Formula, Symmetry, System, Functional, Computed electronic band gap [eV]
Hf₂Ni₂GaSb, #122, -, DFT-HSE06, 0.61
HfCoAl₂(001) surface, #63, 13.2 Å film, HISS, 0.00
MgHg₂Zn₂Te₅(11-20) surface, #160, 6.7 Å film, DFT-HSE06, 2.05
Ca₂H₃Br(11-20) surface, #164, 11.6 Å film, DFT (LDA), 1.88
PdZnF₆(11-20) surface, #148, 5.0 Å film, DFT-HSE06, 3.64
VMo2, C2/m, "(001) surface, 17.4 Å film", DFT-PBEsol, 0.00
La₃NPBi(001) surface, #11, 9.3 Å film, DFT-HSE06, 0.18
Hf₅SSe₉, #8, -, HSE06+D3(BJ), 1.18
HfPd4Al3, R-3m, -, DFT-HSE06, 0.00
BaCu2P2, I4/mmm, -, DFT-HSE06, 0.00
NiAgSe₃, #12, -, DFT-HSE06, 0.00
SnZnGe₂O₆(001) surface, #15, 10.6 Å film, DFT-HSE06, 3.50